According to DFT-PBEsol, Na substituting for Si (Na_{Si}) in Zn₂SiO₄ (space group I4̄2d) (1 in every 6 substituted) has a substitutional energy of 10.99 eV.
At the hybrid DFT (HSE06) level, Pd substituting for Cu (site 1 of 2) in Cu3PS4 (space group Pmn21) (1 in 12) (remark: doubtful: it includes the strain energy of another functional's geometry) shows a substitutional energy of 0.78 eV.